We ran rev-vdW-DF2 on Ni(CO)4(ads) on (Ni,Si)-terminated NiSi(111) with CH3(ads) already present at 3.5 nm⁻² (1.16 nm² cell) (remark: this method missed its lab check on clean surfaces; an adsorbed state may be short-lived; it binds differently on the clean surface) and found that its change in adsorbate binding energy from the clean surface (positive = weakened, negative = strengthened) is 0.78 eV.
We ran r2SCAN meta-GGA on Si2Ti in Fddd (C54 structure, axes b < a < c, in compression along [100], other stresses relaxed) (remark: past the first instability in r2SCAN) and found that its shortest interatomic distance d(Si–Si) at the highest stress for pairs that were neighbours before straining is 2.27 angstrom, its longest Si–Si bond length at peak stress (bonds as defined in the unstrained crystal) is 2.72 angstrom, its d_min(Ti–Si) at peak stress (neighbor pairs of the unstrained lattice) is 2.37 angstrom and its max. Ti-Si interatomic distance at max. stress (zero-strain neighbor list) is 2.68 angstrom.